First-principles data

According to r2SCAN, the point defect As_i in 4H-SiC (4H, neutral charge state, 1 unpaired e⁻) has an As–Si interatomic distance (2 closest Si neighbours) of 2.19 angstrom, an As–Si bond-stretching force constant (2 nearest Si neighbours) of 15.2 eV/Å², a distance between As and its 3rd closest Si neighbor of 2.20 angstrom, a k_stretch(As–Si) for the 3rd nearest Si of 14.2 eV/Å², a 4th shortest As–Si interatomic distance of 2.22 angstrom and an As–Si stretching force constant for the 4th nearest Si atom of 13.8 eV/Å².